Computed values

optB88-vdW//rev-vdW-DF2 run on reaction (Cp)* → cyclo[CCHCHCHCH]* + H* on Ir(111) precovered with 3.9 N per nm², surface cell area 1.03 nm² (remark: the same calculation in rev-vdW-DF2 missed its lab check on clean surfaces' barriers) finished: ETS − EIS, with the adsorbed reactant as initial state = 1.19 eV, ETS − E(separately adsorbed products) = 0.58 eV, coverage-induced shift of the transition-state energy from its clean-surface value, both relative to the gas phase = 0.39 eV